Task: estimate the r²SCAN result for interstitial nitrogen (N(i)) in cubic Cu7Si (#225).
Answer: volume occupied by a single inserted N atom 9.2 Å3 and net cell magnetic moment change ΔM for one added N atom 0.00 μ_B

Q: What does r2SCAN+rVV10 give for interstitial N in Hg2CdTe2S (Cmc21)?
A: The volume occupied by a single inserted N atom is 15.4 Å3 and the net cell magnetic moment change ΔM for one added N atom is 1.12 μ_B.

Q: What does r²SCAN give for interstitial nitrogen (N(i)) in tetragonal Mn4Si7 (#116)?
A: The volume occupied by a single inserted N atom is 9.4 Å3 and the net cell magnetic moment change ΔM for one added N atom is 1 μ_B.

Q: What does r²SCAN give for a nitrogen interstitial (N(i)) in cubic Ti7SiN8 (#225)?
A: The volume occupied by a single inserted N atom is 14.5 Å3 and the net cell magnetic moment change ΔM for one added N atom is 0.57 μ_B.

Task: estimate the r²SCAN result for interstitial nitrogen (N(i)) in columbite-type magnesium metavanadate.
Answer: volume occupied by a single inserted N atom 16.3 Å3 and net cell magnetic moment change ΔM for one added N atom 3 μ_B